W₂HfVN₄ (R3m) by r2SCAN → electronic DOS in a window of about ±0.2 eV centered on the Fermi energy 0.251 states/eV per atom, degree of spin polarisation around EF -19.69 %, maximum atom-resolved spin moment 1.346 Bohr magnetons